Computed values

We ran DFT-r2SCAN on BaCu₂Ga₃ (P6/mmm) and found that its states at the Fermi level per eV per atom of its element (Ba 5d) is 0.38, its states at the Fermi level per eV per atom of its element (Cu 3d) is 0.098, its states at the Fermi level per eV per atom of its element (Ga 4s) is 0.054 and its states at the Fermi level per eV per atom of its element (Ga 4p) is 0.35. We ran DFT-r2SCAN on ZrTaIr6 (P4/mmm) and found that its states at the Fermi level per eV per atom of its element (Zr 4d) is 0.14, its states at the Fermi level per eV per atom of its element (Ta 5d) is 0.20 and its states at the Fermi level per eV per atom of its element (Ir 5d) is 0.45. When ordered Hf₀.₈Ti₀.₂Rh (P4/mmm) is calculated with DFT-r2SCAN, the states at the Fermi level per eV per atom of its element (Hf 5d) is 0.74, the states at the Fermi level per eV per atom of its element (Ti 3d) is 1.34 and the states at the Fermi level per eV per atom of its element (Rh 4d) is 0.67. We ran r2SCAN+rVV10 on CaLa2As3 (P-3m1) and found that its states at the Fermi level per eV per atom of its element (Ca 3d) is 0.34, its states at the Fermi level per eV per atom of its element (La 5d) is 0.22, its states at the Fermi level per eV per atom of its element (La 4f) is 0.18, its states at the Fermi level per eV per atom of its element (As 4s) is 0.004 and its states at the Fermi level per eV per atom of its element (As 4p) is 1.36.